Calculated properties

1. B3InN4 (space group Cm): AM05 volume 10 Å³ per atom
2. orthorhombic GeS, +1.8% shear strain between [010] and [001]: DFT-LDA (remark: doubtful) optical constant k at λ = 589 nm 1.154
3. C3H6N10O3 (space group P1), at 2 GPa: optB88-vdW (remark: doubtful) electron band mass 5.09 m_0
4. AuRuSc2 (space group Pm-3m): PET-OMAD-S (machine-learned potential) incompressibility 127 GPa